Computed values

crystal, space group, theory, result
Li4PdCrO6, C2, r2SCAN, mean atomic spin moment of chromium including its induced spin density 2 μ_B
CdIrCl6, No. 5, r2SCAN, mean atomic spin moment of iridium including its induced spin density 0.99 μ_B
SnVO(PO4), No. 2, r2SCAN+U, mean atomic spin moment of vanadium including its induced spin density 2 μ_B
Na2GdYO4, No. 119, r2SCAN, mean atomic spin moment of gadolinium including its induced spin density 7 μ_B